| Compound | Case | Functional | Remark | Number of contacts per unit area between film O and electrode Pt atoms [per nm²] | Minimum d(O–Pt) across the interface (film O, electrode Pt) [Å] | Mean separation of film O and electrode Pt atoms in contact across the interface [Å] | Number of contacts per unit area between film Hf and electrode Pt atoms [per nm²] | Minimum d(Hf–Pt) across the interface (film Hf, electrode Pt) [Å] | Mean separation of film Hf and electrode Pt atoms in contact across the interface [Å] |
|---|---|---|---|---|---|---|---|---|---|
| short-circuited Pt(111)/Hf0.5Zr0.5O2(111)/Pt(111) capacitor with the film in the ferroelectric Pca2_1 phase | 6 cation planes thick, ordered alloy, fcc Pt strained to fit the film, abrupt single-domain model, polarization counted from cubic fluorite, with Nb in place of all the outermost cations and 1/2 O added for each outermost cation at its top interface, polarized away from the top interface, at the interface that the polarization points toward | r2SCAN+rVV10 | not checked against measurements; an electrode reconstructed | 4.4 | 2.08 | 2.08 | 15.5 | 2.84 | 3.33 |